First-principles data

Crystal & Space group & Functional & Result \\
\hline
BaLa2(TeO6)(O2) & P-1 & r²SCAN + spin-orbit coupling & spin splitting ΔEVB 0.00 meV; linear-in-k valence-band spin-splitting parameter 0.00 eV Å; energy separation of the spin-split conduction bands 0.00 meV; spin-splitting parameter α of the conduction band 0.00 eV Å \\
Hg3HfO2F6 & R-3m & r²SCAN + spin-orbit coupling & spin splitting ΔEVB 0.00 meV; linear-in-k valence-band spin-splitting parameter 0.00 eV Å; energy separation of the spin-split conduction bands 0.00 meV; spin-splitting parameter α of the conduction band 0.00 eV Å \\
Ba2OS & Pnma & r²SCAN + spin-orbit coupling & spin splitting ΔEVB 0.00 meV; linear-in-k valence-band spin-splitting parameter 0.00 eV Å; energy separation of the spin-split conduction bands 0.00 meV; spin-splitting parameter α of the conduction band 0.00 eV Å \\
KSr2TaO5 & Immm & r²SCAN + spin-orbit coupling & spin splitting ΔEVB 0.00 meV; linear-in-k valence-band spin-splitting parameter 0.00 eV Å; energy separation of the spin-split conduction bands 0.00 meV; spin-splitting parameter α of the conduction band 0.00 eV Å \\
C4H5N3O4S & P21/c & r²SCAN + spin-orbit coupling & spin splitting ΔEVB 0.00 meV; linear-in-k valence-band spin-splitting parameter 0.00 eV Å; energy separation of the spin-split conduction bands 0.00 meV; spin-splitting parameter α of the conduction band 0.00 eV Å \\
Ti3SnO8 & P2 & r²SCAN + spin-orbit coupling & spin splitting ΔEVB 0.00 meV; energy separation of the spin-split conduction bands 0.00 meV \\
Cs4V2S7 & C2/m & r²SCAN + spin-orbit coupling & spin splitting ΔEVB 0.00 meV; linear-in-k valence-band spin-splitting parameter 0.00 eV Å; energy separation of the spin-split conduction bands 0.00 meV; spin-splitting parameter α of the conduction band 0.00 eV Å \\
BaScReO6 & P312 & r²SCAN + spin-orbit coupling & spin splitting ΔEVB 0.00 meV; linear-in-k valence-band spin-splitting parameter 0.07 eV Å; energy separation of the spin-split conduction bands 0.00 meV; spin-splitting parameter α of the conduction band 0.08 eV Å \\
C8H36N4O16P4 & P-1 & r²SCAN + spin-orbit coupling & spin splitting ΔEVB 0.00 meV; linear-in-k valence-band spin-splitting parameter 0.00 eV Å; energy separation of the spin-split conduction bands 0.00 meV; spin-splitting parameter α of the conduction band 0.00 eV Å \\
Tl3NbSe4 & I-43m & r²SCAN + spin-orbit coupling & spin splitting ΔEVB 13 meV; linear-in-k valence-band spin-splitting parameter 0.37 eV Å; split-off gap in the conduction band 0.22 eV; energy separation of the spin-split conduction bands 0.00 meV \\
Cu2CdGeTeS3 & Cm & r²SCAN + spin-orbit coupling & spin splitting ΔEVB 8 meV; linear-in-k valence-band spin-splitting parameter 0.48 eV Å; energy separation of the spin-split conduction bands 8 meV; spin-splitting parameter α of the conduction band 0.49 eV Å \\
C5H10Cl4N3O2P3 & P-1 & r²SCAN + spin-orbit coupling & spin splitting ΔEVB 0.00 meV; linear-in-k valence-band spin-splitting parameter 0.00 eV Å; energy separation of the spin-split conduction bands 0.00 meV; spin-splitting parameter α of the conduction band 0.00 eV Å \\
CsUNbO6 & P2_1/c & r²SCAN + spin-orbit coupling & spin splitting ΔEVB 0.00 meV; linear-in-k valence-band spin-splitting parameter 0.00 eV Å; energy separation of the spin-split conduction bands 0.00 meV; spin-splitting parameter α of the conduction band 0.00 eV Å \\
BaAg2SnTe3Se & P1 & r²SCAN + spin-orbit coupling & spin splitting ΔEVB 59 meV; linear-in-k valence-band spin-splitting parameter 0.66 eV Å; energy separation of the spin-split conduction bands 39 meV; spin-splitting parameter α of the conduction band 0.72 eV Å \\
Rb3InH6 & Cmc2_1 & r²SCAN + spin-orbit coupling & spin splitting ΔEVB 0.00 meV; energy separation of the spin-split conduction bands 0.00 meV \\
Bi4Ta2O11 & P-1 & r²SCAN + spin-orbit coupling & spin splitting ΔEVB 0.00 meV; linear-in-k valence-band spin-splitting parameter 0.00 eV Å; energy separation of the spin-split conduction bands 0.00 meV; spin-splitting parameter α of the conduction band 0.00 eV Å \\
C22H16N2O2 & P-1 & r²SCAN + spin-orbit coupling & spin splitting ΔEVB 0.00 meV; linear-in-k valence-band spin-splitting parameter 0.00 eV Å; energy separation of the spin-split conduction bands 0.00 meV; spin-splitting parameter α of the conduction band 0.00 eV Å \\
K7TaAs4 & Pmn2_1 & r²SCAN + spin-orbit coupling & spin splitting ΔEVB 12 meV; linear-in-k valence-band spin-splitting parameter 0.10 eV Å; energy separation of the spin-split conduction bands 13 meV; spin-splitting parameter α of the conduction band 0.12 eV Å \\
BaSrBiSbO6 & F-43m & r²SCAN + spin-orbit coupling & spin splitting ΔEVB 0.00 meV; energy separation of the spin-split conduction bands 0.00 meV \\
TaFeAs & F-43m & r²SCAN + spin-orbit coupling & spin splitting ΔEVB 0.00 meV; linear-in-k valence-band spin-splitting parameter 0.13 eV Å; energy separation of the spin-split conduction bands 0.00 meV \\
AgPO3 & P21/c & r²SCAN + spin-orbit coupling & spin splitting ΔEVB 0.00 meV; linear-in-k valence-band spin-splitting parameter 0.00 eV Å; energy separation of the spin-split conduction bands 0.00 meV; spin-splitting parameter α of the conduction band 0.00 eV Å \\
BaSrTiS4 & P2_1/m & r²SCAN + spin-orbit coupling & spin splitting ΔEVB 0.00 meV; linear-in-k valence-band spin-splitting parameter 0.00 eV Å; energy separation of the spin-split conduction bands 0.00 meV; spin-splitting parameter α of the conduction band 0.00 eV Å \\
K2Hf2O5 & Pnna & r²SCAN + spin-orbit coupling & spin splitting ΔEVB 0.00 meV; linear-in-k valence-band spin-splitting parameter 0.00 eV Å; energy separation of the spin-split conduction bands 0.00 meV; spin-splitting parameter α of the conduction band 0.00 eV Å \\
C3H3O3N2Br & P2_1/m & r²SCAN + spin-orbit coupling & spin splitting ΔEVB 0.00 meV; linear-in-k valence-band spin-splitting parameter 0.00 eV Å; energy separation of the spin-split conduction bands 0.00 meV; spin-splitting parameter α of the conduction band 0.00 eV Å \\
silicon carbide & P6_3mc & r²SCAN + spin-orbit coupling & spin splitting ΔEVB 0.00 meV; energy separation of the spin-split conduction bands 0.00 meV \\
Ga27As26N & F-43m & r²SCAN + spin-orbit coupling & spin splitting ΔEVB 0.00 meV; energy separation of the spin-split conduction bands 0.00 meV \\
K3CeBi3S8 & R-3m & r²SCAN + spin-orbit coupling & spin splitting ΔEVB 0.00 meV; linear-in-k valence-band spin-splitting parameter 0.00 eV Å; energy separation of the spin-split conduction bands 0.00 meV; spin-splitting parameter α of the conduction band 0.00 eV Å \\
Sb2SeS2 & Pnma & r²SCAN + spin-orbit coupling & spin splitting ΔEVB 0.00 meV; linear-in-k valence-band spin-splitting parameter 0.00 eV Å; energy separation of the spin-split conduction bands 0.00 meV; spin-splitting parameter α of the conduction band 0.00 eV Å \\
CaYAgS3 & Cmcm & r²SCAN + spin-orbit coupling & spin splitting ΔEVB 0.00 meV; linear-in-k valence-band spin-splitting parameter 0.00 eV Å; energy separation of the spin-split conduction bands 0.00 meV; spin-splitting parameter α of the conduction band 0.00 eV Å \\
C11H14O8 & P2_1 & r²SCAN + spin-orbit coupling & spin splitting ΔEVB 0.00 meV; energy separation of the spin-split conduction bands 0.00 meV \\
Fr2KAt3 & P-3m1 & r²SCAN + spin-orbit coupling & spin splitting ΔEVB 0.00 meV; linear-in-k valence-band spin-splitting parameter 0.00 eV Å; energy separation of the spin-split conduction bands 0.00 meV; spin-splitting parameter α of the conduction band 0.00 eV Å \\
Na2H2Te & C2/c & r²SCAN + spin-orbit coupling & spin splitting ΔEVB 0.00 meV; linear-in-k valence-band spin-splitting parameter 0.00 eV Å; energy separation of the spin-split conduction bands 0.00 meV; spin-splitting parameter α of the conduction band 0.00 eV Å \\